Calculated properties

r²SCAN with HSE06 band edges predicts that Pr on Nb's site in NbO(AsO4) in P4/n has an emission width at 300 K (electron capture at charge -1) of 0.79 eV.
r²SCAN predicts that gallium-vacancy-assisted migration of gallium-site silicon in gallium monoarsenide (zinc-blende, -2 charge state) (remark: this method missed its lab check) has a migration barrier (in all three dimensions) of 2.47 eV.
r²SCAN gives a (100)-oriented C15 LuRh2 surface in Fd-3m (top layer a half layer of Lu, then 2 Rh) a work function of 3.80 eV.
r²SCAN+rVV10 gives trigonal Br1 Cl1 Ge1 La2 in P3m1 a formation energy of -1.87 eV per atom.
r²SCAN with HSE06 band edges gives a dysprosium vacancy in rhombohedral Dy1 O2 Rb1 in R-3m an emission width at 300 K (electron capture at charge -2) of 0.59 eV.
r²SCAN gives a (010)-oriented orthorhombic N2 Ti4 Zn1 surface in Cmcm (top layer a half layer of Ti, then Ti) a work function of 3.04 eV.
r²SCAN predicts that a (100)-oriented monoclinic Cu2 S2 Se2 Si1 Zn1 surface in C2 (top layer a half layer of Cu, then SeS, from the bulk band edges) has an electron affinity of 3.47 eV.
r²SCAN+rVV10 with HSE06 band edges gives cadmium-site thulium in orthorhombic Cd4 S1 Te3 in Pmm2 (1b (0 0.5 0.06), allowed μi giving the lowest defect E_form) a formation energy with Fermi level in mid gap of 1.28 eV.